Simulation summary

| Compound | System | Theory | new N-Ga bond length in the product [angstrom] | new H-N bond length in the product [angstrom] |
|---|---|---|---|---|
| clean (10-10) surface of GaN strained in-plane by −3.0% | reaction NH3(g) → NH2* + H* (dissociative adsorption; NH2 goes to the Ga atom and H to the N atom) at two bonded surface atoms (bare Ga and bare N), periodic surface cell, 1.24 nm² | r²SCAN+rVV10 | 2.01 | 1.02 |